Calculated properties

We ran r2SCAN meta-GGA on Si incorporated on an interfacial Sc lattice site in a commensurate Al₃Sc(111)/Ru(0001) heterostructure (interfacial solute density of one atom per 0.87 nm², 3:13 surface cells in coincidence at 16.1°, ruthenium layer strained by 2.7% and 2.7%) (remark: not checked against measurements; an idealized interface, with no sites tried inside the Ru; the conductor would break within itself first) and found that its free-surface segregation energy from a substitutional site in bulk Al3Sc (negative if bound) (solute on the Ru fracture surface) is -2.09 eV.
We ran r2SCAN meta-GGA on Sc substituting for Al at the coincidence interface of Al₃Sc(111) with N-terminated WC-type TaN(0001) (one antisite atom per 0.87 nm², 1:4 coincidence of surface cells, 0° rotation, TaN strained by -1.6% and -1.6%) (remark: not checked against measurements; an idealized interface, with no sites tried inside the TaN; the conductor would break within itself first; the fracture surfaces are metastable) and found that its fracture-surface segregation energy of an antisite atom in Al₃Sc, from a bulk substitutional site to the Al₃Sc fracture surface, negative if bound is -0.68 eV.
We ran r2SCAN+rVV10 on Cl substituting for Al at the coincidence interface of Al3Sc(111) with two sheets of graphene (one solute atom per 0.87 nm², matched at 3:16 surface cells, rotated by 30°, graphene strained by 1.8% and 1.8%) (remark: not checked against measurements; an idealized interface, with no sites tried inside the graphene) and found that its free-surface segregation energy from a substitutional site in bulk Al₃Sc (negative if bound), solute on the Al₃Sc fracture surface is -3.24 eV.
When S substituting for Al at the metastable form of the coincidence interface of Al3Sc(111) with N-terminated wurtzite AlN(000-1) (solute coverage 1 atom per 1.16 nm², 4:13 coincidence cell, 13.9° rotation, AlN strained 3.2% and 3.2%) is calculated with r2SCAN meta-GGA (remark: not checked against measurements; an idealized interface, with no sites tried inside the AlN; the clean interface may be only metastable; the fracture surfaces are metastable; the conductor would break within itself first), the free-surface segregation energy from a substitutional site in bulk Al₃Sc (negative if bound), solute on the Al₃Sc fracture surface is -3.40 eV.